| formula | functional | result |
|---|---|---|
| Si migration along the Si²⁺–O–Si⁴⁺ path at the Si(001)/SiO2 interface (model A, across-type path 19, Si–O–Si angle 144°) | HSE06 (VASP, on a learned potential's structure, mesh: 2) | ΔE_f referenced to the same atom in the Si crystal 4.39 eV |
| O on Ru(0001) exposed to 30 L O2 at 200 K | kinetic Monte Carlo on the mean of r²SCAN and BEEF-vdW | coverage of adsorbed oxygen 0.78 ML |
| boron dopant replacing silicon at site 2 of atomic plane 4 (coordinated by 4 Si) at the interface between silicon and amorphous Ti0.50Si0.50, sample 10 | r2SCAN | ΔV on dopant incorporation -11.4 Å3; residual energy after dopant removal 0.0015 eV; magnitude of the volume change remaining once the dopant is removed 0.23 Å3 |
| oxygen on a monolayer of Re on Os on Re(0001) at -1% strain | r²SCAN (our DFT code, four layers) | ΔE_ads(O, θ = 1/4 ML) -3.72 eV; wavenumber of the perpendicular mode of adsorbed O at 1/4 ML 547 1/cm |
| chemisorbed oxygen on Ru/Re(0001) capped with one monolayer of Re (-1% strain) | r²SCAN (our DFT code, free layers: 2, k points: 12, layers: 4) | ΔE_ads(O, θ = 1/4 ML) -3.74 eV; wavenumber of the perpendicular mode of adsorbed O at 1/4 ML 541 1/cm |
| P-on-Ge substitutional defect in the amorphous Ti0.50(Si,Ge)0.50 overlayer on Si0.5Ge0.5 (contact sample 10, site 11, neighbouring atoms: 6 Ti and 2 Si) | r²SCAN (VASP, relaxed, force limit: 0.1, k points: 4) | bulk-to-site segregation energy -1.39 eV; change in electron Schottky barrier height -0.026 eV; ΔV on dopant incorporation -5.75 Å3 |
| P hopping along Si⁰-Si²⁺-O at a Si(111)/SiO2 interface, model A (entry 60: Si-Si 2.39 Å, Si-O-Si 147°) at -3.1% strain | r²SCAN (VASP, relaxed, arrangements: 3) | ΔE_f referenced to the same atom in the Si crystal 1.01 eV |
| Sn for Si in plane 3 (site 3, with 4 Si as neighbours) at a contact of amorphous Mo0.33Si0.67 on Si, sample 2 | r²SCAN (VASP, unrelaxed) | bulk-to-site segregation energy -0.17 eV; change in electron Schottky barrier height -0.008 eV |
| Si(3+)→O→Si(4+) diffusion step of Ga (a-SiO2 with one V_O, across site 1, θ(Si-O-Si) = 115°) | HSE06 (CP2K, on relaxed structures, arrangements: 5, force limit: 0.015, mesh: 1, spin orbit: False) | energy after the jump minus energy before 0.140 eV |
| O* on the Au(111)-supported Rh monolayer with +1% applied strain | BEEF-vdW (VASP, free layers: 2, k points: 16, layers: 6) | ΔE_ads(O, θ = 1/4 ML) -2.85 eV; O adsorption energy (θ = 1/4 → 1/2 ML) -2.20 eV |
| O/Au(111) at -2% strain | HSE06 (our DFT code) | ΔE_ads(O, θ = 1/4 ML) 0.80 eV; change in work function at a coverage of 1/4 monolayer 0.73 eV |
| arsenic dopant replacing silicon at site 1 of atomic plane 3 (coordinated by 4 Si) at the interface between silicon and amorphous Ti0.50Si0.50, sample 17 | HSE06 with spin–orbit coupling | bulk-to-site segregation energy -0.63 eV; change in electron Schottky barrier height -0.471 eV |
| model B (001) Si/SiO2 interface with B migrating across site 25 on the Si³⁺–O–Si⁴⁺ path (θ(Si–O–Si) = 153°, total charge +1) | PET-MAD (a learned potential) | E_m 1.82 eV |
| C diffusion jump across site 1 along the 125° Si3+–O–Si4+ linkage in model A of the (110) Si/SiO2 interface at a strain of -0.1% | r²SCAN (VASP, relaxed, force limit: 0.02) | E_m 1.80 eV |
| Si0.5Ge0.5 contacted by amorphous Ti0.50(Si,Ge)0.50 (sample 4) with Se in place of Ge at site 3 of plane 5 (neighboring atoms: 1 Ge, 3 Si) | r2SCAN | ΔV on dopant incorporation 11.5 Å3; residual energy after dopant removal -0.00053 eV; magnitude of the volume change remaining once the dopant is removed 0.99 Å3 |
| Σ11(113) rhodium grain boundary co-doped with interstitial carbon (site 1) and interstitial hydrogen (site 2) | r²SCAN (our DFT code, on a learned potential's structure, mesh ang: 28, transmission mesh ang: 130) | specific resistance AR 0.523 fΩ m² |
| Σ27(115) grain boundary in Cu (structure 2) with S at interstitial site 1 | r2SCAN | grain boundary segregation energy per defect -0.23 eV; excess volume per unit area 1.01 Å |
| oxygen on W(110) | BEEF-vdW (VASP, free layers: 2, k points: 12, layers: 4) | ΔE_ads(O, θ = 1/4 ML) -4.00 eV; change in work function at a coverage of 1/4 monolayer 0.03 eV |
| phosphorus dopant replacing silicon at site 1 of atomic plane 3 (coordinated by 4 Si) at the interface between silicon and amorphous Ti0.33Si0.67, sample 4 | r²SCAN (our DFT code, unrelaxed) | bulk-to-site segregation energy -0.55 eV; change in electron Schottky barrier height -0.780 eV |
| a (11-21) grain boundary in Ru with O in hole 1 | r²SCAN (our DFT code, on a learned potential's structure, mesh ang: 32) | grain boundary segregation energy per defect -0.77 eV; boundary energy γ 0.44 J m-2 |
| carbon incorporated in the film on the silicon site surrounded by 7 titanium and 2 silicon atoms (site 11) in sample 7 of silicon contacted with amorphous Ti0.50Si0.50 | a tunnelling model on HSE06 with spin–orbit coupling | log10 of the specific contact resistivity in Ω·cm² -8.94 |
| oxygen on Pd_ML/Rh/Ir(111) | the mean of r²SCAN and BEEF-vdW | ΔE_ads(O, θ = 1/4 ML) -0.99 eV; change in work function at a coverage of 1/4 monolayer 0.79 eV; swap energy of the two topmost layers of the oxygen-covered surface -0.11 eV per atom |
| a (10-14) grain boundary in Ru, second form, with C in hole 2 | r2SCAN | grain boundary segregation energy per defect -1.78 eV; boundary energy γ 0.883 J m-2; excess volume per unit area 0.339 Å; specific resistance AR 0.46 fΩ m² |
| oxygen on the (0001) face of osmium with a layer of ruthenium just beneath the top atomic layer | RPA (GPAW, free layers: 2, layers: 4) | differential O adsorption energy from 1/2 to 1 ML -1.64 eV |